Calculations on the (010) surface plane of MgCoGa2 (#14) (7.1 Å film) with DFT (PBEsol) (remark: doubtful: the average over energy may be far from the value at the Fermi level itself, and can even change the other way) yield a density of states within about 0.2 eV of the Fermi level of 0.649 states/eV per atom.

Calculations on the (100) surface plane of Ta5Mo2 (#139) (6.4 Å film) with r2SCAN+SOC (remark: doubtful: it includes the strain energy of another functional's geometry) yield a surface energy of 3.23 J/m².